DFT results

crystalline Ru3Zr/a-HfO2 interface, with 2 interfacial O atoms per nm² / r2SCAN with HSE06 band edges (remark: a learned potential made the glass; doubtful) / barrier height ΦBp: 3.76 eV
orthorhombic Zn2SnO4(010) [spinel (110)] contacted by bcc Cr(100) / r2SCAN+rVV10 with HSE06 band edges (remark: this method failed a lab check: a barrier's change between two metals on one substrate) / barrier height ΦBn: -0.14 eV / barrier height ΦBp: 2.96 eV
R-3 NiTiO3(10-11) on Pca21 HfO2(100) / r2SCAN+rVV10 with HSE06 band edges / Ev(NiTiO3) - Ev(HfO2): 0.33 eV / Ec(NiTiO3) - Ec(HfO2): -1.54 eV
tetragonal AcOBr(001)/tetragonal AlInAs2(001) [zincblende (100)] stack / r2SCAN+rVV10 / interfacial work of separation: 0.40 J m-2 / minimum atom–atom distance between film and substrate: 3.09 Å / interface dipole: -0.18 eV
O_i at the Al(001)/Ge(001) interface, incorporated dose: 1.55x10^14 at/cm2 / HSE06 (remark: an idealized interface; the same calculation in r2SCAN failed its lab check) / energy of the interstitial configuration in the interior of germanium, measured from the primary interface site: 2.40 eV / energy difference, interfacial interstitial minus principal interface site: 0.00 eV / substitutional site energy on the Al site at the interface, relative to the main interface site: -0.07 eV / energy of the interstitial configuration in the interior of aluminum, measured from the primary interface site: 0.03 eV
BL NbS2Br2 / r2SCAN+rVV10 (remark: this method failed a lab check: normal stiffness) / interfacial normal stiffness: 42.5 GPa/nm
CsCl-type PrCd(111)/TiO2(101) [P42/mnm] stack / r2SCAN+rVV10 / minimum atom–atom distance between film and substrate: 2.30 Å / interface dipole: -2.10 eV
antifluorite Li2O(111)/rhombohedral Bi2GeTe4(0001) stack / r2SCAN+rVV10 / interfacial work of separation: 0.29 J m-2 / minimum atom–atom distance between film and substrate: 2.95 Å / interface dipole: -0.62 eV